First-principles data

PuGe₃ (Pm-3m, cubic) / DFT-LDA (remark: not the ground state) / E_f -0.49 eV per atom
CdHg2Zn2Se5 (R3m) / AM05 (remark: doubtful: it includes the strain energy of another functional's geometry) / E_f -0.45 eV per atom